## BaCaSbBr (#166), neutral V(Br) defect, 32-atom cell
r2SCAN+D3(BJ)-ATM results
calculated largest eigenvalue gap in the neighborhood of the Fermi level: 2.013 eV
calculated gap between the highest occupied and lowest unoccupied levels: 0.000 eV

## Al2Ge2O7 (#11), Sb(Ge) defect (site 1 of 2), 1 in 8
LDA results
calculated largest eigenvalue gap in the neighborhood of the Fermi level: 1.883 eV
calculated gap between the highest occupied and lowest unoccupied levels: 0.000 eV

## KCdFCl2 (P21/m), neutral H interstitial, 30-atom cell
optB86b-vdW results
calculated largest eigenvalue gap in the neighborhood of the Fermi level: 2.542 eV
calculated gap between the highest occupied and lowest unoccupied levels: 0.387 eV

## Ga3Al4PAs6 (Cm), Si substituting for Ga (next to 2 As and 2 P), 1 in 6
HSE results
calculated largest eigenvalue gap in the neighborhood of the Fermi level: 1.472 eV
calculated gap between the highest occupied and lowest unoccupied levels: 0.000 eV